Computed values

Q: What does rev-vdW-DF2 give for TiI4 adsorbed on the Al-terminated (110) face of Al3Ti after preadsorption of 5.7 C2H5 species per nm² (1.4 nm² cell)?
A: The maximum Ti-I bond length within the adsorbate is 2.56 Å.